[rev-vdW-DF2] platinum disulfide (Pbca, #61), ultrathin sheet, 2-layer stack: CBM depth below vacuum = 4.15 eV
[sX-LDA] NaLiTe(100) surface (P4/nmm, #129), d_slab = 13.4 Å: CBM depth below vacuum = 2.74 eV
[r²SCAN+rVV10] ordered Cd₀.₄Zn₀.₆S₀.₂Te₀.₈(112̄0) surface (R3m, #160), d_slab = 8.6 Å: CBM depth below vacuum = 3.60 eV
[DFT-HSE06] Cd4HgS3Se2 (R3m), (010) surface, 4.2 Å film: CBM depth below vacuum = 3.64 eV